Computed values

r2SCAN meta-GGA predicts that the neutral point defect V_As (site 1 of 4) in triclinic InGa6As4Sb3 (P1, #1) (28-atom cell) has a theoretical E_LUMO − E_HOMO of 0.000 eV.